DFT results

We ran hybrid DFT (HSE06) on near-interface N vacancy in Si2N2O/Si(001) (depth 0.4 Å in Si (interface 2), site coordinated by 3 Si) (remark: one site in one model; one charge is only metastable; the carrier is trapped on other atoms nearby; this method missed its lab check) and found that its E(+2/+1) − EV, with EV of amorphous Si2N2O is 1.42 eV and its CTL (+2/+1) depth below the a-Si2N2O CBM is 3.59 eV.
When SiH2(NMe2)2 adsorbed on hydroxylated anatase TiO2(001), with 4.7 terminal OH per nm² (coverage 0.78 per nm², intact) is calculated with ωB97M-V//r2SCAN+rVV10 (remark: not checked against measurements; the real surface's reconstruction is left out), the adsorption energy, negative when adsorption is favourable is -1.55 eV.